Calculated properties

the gas-phase reaction Ti(vinyl)Cl3 → TiHCl3 + C2H2
functional: PBE0-D3(BJ)
remark: not checked against measurements
enthalpy change of the reaction at 298 K: 214.0 kJ/mol
ΔS_rxn at 298 K and 1 bar: 134 J/(mol K)

amorphous HfO2 with 6.7 OH per 100 Å² of surface, full inhibitor layer of trimethylamine (bound by NMe3 → NMe3*), A = 1.19 nm², θ = 1.7 molecules nm⁻²
functional: r2SCAN+rVV10
remark: one more molecule would fit; one patch of a glass that a learned potential made; this layer may not form
maximum pinhole diameter after loss of the most weakly bound molecule: 9.1 angstrom
fraction of surface area covered by the molecules' vdW spheres: 0.46
widest opening diameter: 5.9 angstrom
mean vertical distance from the surface to the molecules' topmost atoms: 1.9 angstrom

free-standing (10-10) film of 2 cation layers cut from hexagonal (P-3m1) La2O3, Miller indices referred to a 3.9 × 3.9 × 6.1 Å cell, clean surface
functional: one-shot HSE06 on r2SCAN+rVV10 orbitals and geometries
remark: not checked against measurements; it may have no barrier to the lower form; only metastable; the k-mesh can miss a band edge
electron affinity E_vac − EC (bulk EC, avg. of both faces): 1.20 eV

complexation reaction [MoF4(H2O)2] + F⁻ ⇌ [MoF5(H2O)]⁻ + H2O in aqueous solution
functional: PBE0-D3(BJ)/SMD//B3LYP-D4 with 12 explicit outer waters
remark: the same calculation in ωB97M-V/SMD missed its lab check; the method's mean absolute error on like measurements is 2.2 log units
log K for binding at 25 °C: 0.9

α-cristobalite SiO2(101) with 4.9 single silanols per nm², reaction O-MoOCl3* + H2O + H2O → O-MoOCl2(OH)* + HCl + H2O (co-reactant's ligand exchange; following O-H* + MoOCl4 → O-MoOCl3* + HCl; the grafted Mo is bonded to one O of the surface), 1.63 nm² cell
functional: r2SCAN+rVV10
remark: not checked against measurements
co-adsorption energy of both molecules before reaction, negative if bound: -1.55 eV
reaction energy from separated reactants to separated products: 0.27 eV
reaction energy from separated reactants to separated products, best site found: -0.12 eV

wurtzite CoO(0001) with 5.7 bridging OH per nm² (a model of native cobalt oxide), reaction MoCl5 → MoCl4* + Cl* at a full inhibitor layer of acetylacetone (enol) (bound by Hacac + OH* → C5H7O2* + H2O; 2.8 per nm²), supercell area of 1.40 nm²
functional: r2SCAN+rVV10
remark: not checked against measurements; a higher saddle may lie on the way; from a constrained structure, not a true saddle; its electronic state is in doubt
transition-state energy relative to the separated reactants: -2.80 eV
ΔE‡ (from the adsorbed state): 0.60 eV
ETS(inhibited) − ETS(uninhibited), each at its best site: 1.28 eV

the gas-phase reaction Zr(NHiPr)(NMe2)3 → Zr(NMe2)3 + NHiPr
functional: PBE0-D3(BJ)
remark: not checked against measurements
enthalpy of bond dissociation at 298 K: 380.2 kJ/mol
ΔS_rxn at 298 K and 1 bar: 190 J/(mol K)

magnesium and tantalum co-doped AlN, hexagonal BN-like polymorph with planarity enforced, 4.17% and 2.08% of cation sites respectively, fully relaxed, single Al45Mg2TaN48 SQS
functional: r2SCAN+rVV10
remark: not checked against measurements
energy above the wurtzite phase: 184.6 meV per formula unit

monoclinic Bi2Ni3S2 [C2/m, No. 12], r2SCAN-optimized geometry, lattice parameters a > b > c
functional: PBEsol + Boltzmann transport with a constant mean free path
remark: the same calculation in r2SCAN missed its lab check
directionally averaged low-field Hall coefficient R0 at T = 295 K: 0.142 ×10⁻¹⁰ m³/C

non-crystalline Si3N4 with 4.3 surface NH2 and 4.3 surface NH per square nanometer, reaction N-H* + Si2H6 → N-SiH2(SiH3)* + H2, supercell area of 1.16 nm²
functional: optB88-vdW//r2SCAN+rVV10
remark: r2SCAN+rVV10 missed its lab check on barriers; a lower path may exist; its edge-sharing tetrahedra may be unusually reactive; one patch of a glass that a learned potential made; the slab has a lower form
ΔE‡ (from the adsorbed state): 1.44 eV
transition-state energy relative to the separated reactants: 0.84 eV

gas-phase reaction SnMe3(OEt) → SnMe2(OEt) + Me
functional: a collision-limit estimate on r2SCAN-D4//PBE0-D3(BJ)
remark: not checked against measurements
common logarithm of an upper bound on the high-pressure-limit rate constant in s⁻¹ at 200 °C: -10.0
common logarithm of an upper bound on the high-pressure-limit rate constant in s⁻¹ at 300 °C: -5.1
common logarithm of an upper bound on the high-pressure-limit rate constant in s⁻¹ at 400 °C: -1.6

silyl-transfer reaction IrCl3 + SiH4 → Ir(SiH3)Cl2 + HCl in the gas phase
functional: PBE0-D3(BJ)//ωB97X-D3(BJ)
remark: not checked against measurements; strong spin-orbit coupling is left out
TS enthalpy at 298 K vs. separated reactants (triplet path, step 1 of 2): -101.6 kJ/mol